Computed values

| Crystal | Symmetry | Method | Result |
|---|---|---|---|
| HfTiO4 | I-4m2, No. 119 | LDA+U | cell volume per atom 12 A^3/atom |
| HfPtS4 | P3m1, No. 156 | rev-vdW-DF2 | me* 0.56 m0 |